r2SCAN predicts that Ti3Ru5B2(311) in P4/mbm, tetragonal has a surface formation energy of 2.8 J/m^2.